First-principles data

r2SCAN+D3(BJ) gives ScInSb₂Se₆ (Pm, monoclinic) a mean Sc–neighbor distance (6 nearest neighbors) of 2.733 Å and a mean In–neighbor distance (6 nearest neighbors) of 2.785 Å.
DFT-HSE06 predicts that wolframite-type ScNbO4 (P2/c) has a mean Sc–neighbor distance (6 nearest neighbors) of 2.119 Å.
r2SCAN+D3(BJ) predicts that YSc3S6 (Cm) has a mean Sc–neighbor distance (6 nearest neighbors) of 2.618 Å and a mean Y–neighbor distance (6 nearest neighbors) of 2.716 Å.
DFT-r2SCAN gives YSc5Se3S3 (Cm) a mean Sc–neighbor distance (6 nearest neighbors) of 2.699 Å and a mean Y–neighbor distance (6 nearest neighbors) of 2.750 Å.